First-principles data

Al3PAs2 [P3m1] was studied in PBE+D3(BJ), where its cell volume per atom equals 22.0 Å3/atom.

Within EAM (force field), Co2Cu2Al [Imm2] (uniaxial [100] strain of -1.5%) (remark: doubtful: it relaxed to a cell whose proportions differ from the given one's by over 8%) is found to have a cell volume per atom of 12.4 Å3/atom.